Simulation summary

Compound	Space group	Case	Method	Remark	Result
BaFeRhP$_{2}$	I$\bar{4}$m2, no. 119	-	hybrid DFT (HSE06)	-	heat of formation -0.76 eV per atom
CdZn2In2O6	R3m	at 10 GPa	N12	-	volume per atom 12.6 Å^3/atom
TaWS$_{2}$Se$_{2}$	P3m1, no. 156	-	optB88-vdW	without LO-TO splitting	highest Γ-point phonon frequency 392 1/cm
CaLaPd$_{2}$Sb$_{2}$	P$\bar{3}$m1, no. 164	lattice parameters set to BaLaPd$_{2}$Sb$_{2}$ values	PET-OMat-S (machine-learned potential)	-	frequency of the lowest Γ-point optical mode (negative values denote imaginary frequencies) 39.88 1/cm